FeRu(110) surface [No. 123], slab thickness = 5.4 Å / LDA (remark: doubtful: it includes the strain energy of another functional's geometry) / surface energy: 3.72 J/m2
gold monosulfide (AuS), film, in (101̄0) orientation,, thickness of about 10 Å, with substitution of the outermost S by Te / r²SCAN / work function: 5.20 eV
PtSn₄ [No. 68] / LDA / density of states within about 0.2 eV of the Fermi level: 0.310 states/eV per atom
Co₃Ni₂(001) surface [No. 12], slab thickness = 7.7 Å / r²SCAN / work function: 4.44 eV
TaCrC₂(112̄0) surface [No. 187], slab thickness = 7.2 Å / PBE (remark: doubtful) / surface energy: 1.43 J/m2
hexagonal lanthanum oxide(101̄1) surface, slab thickness = 8.9 Å / SevenNet-0 (machine-learned potential) / surface energy: 0.82 J/m2
CoCuSn(112̄0) surface [No. 194], slab thickness = 8.5 Å / PBE / density of states within about 0.2 eV of the Fermi level: 1.026 states/eV per atom
In2Al3Sb5 [R3m], (11-20) surface, 6.8 Å film / PBE / mean distance to the nearest neighbour: 2.721 Å / distance between the film's outermost nuclei: 5.272 Å / shortest distance between two atoms: 2.669 Å